Compound, Symmetry, Case, Theory, Result, measured
zinc gallium sulfide, No. 40, -, DFT-r2SCAN, theoretical bandgap 1.99 eV, -
B3 zirconium(IV) carbide, -, -, DFT-PBE, bulk modulus K 147 GPa, "ZrC (NaCl type, Fm-3m): bulk modulus = 227.9 GPa"
Sc2PBr2Cl, No. 47, "+2% (010) biaxial strain, out-of-plane dimension fixed", DFT-PBE, average nearest-neighbour interatomic distance 2.655 angstrom; shortest Cl–X distance (X in the first shell) 2.642 angstrom; longest center-to-vertex distance in the Cl coordination polyhedron 2.642 angstrom, -
ordered InP0.2As0.8, No. 119, +3% uniaxial strain parallel to [110], DFT-HSE06, theoretical bandgap 0.39 eV, -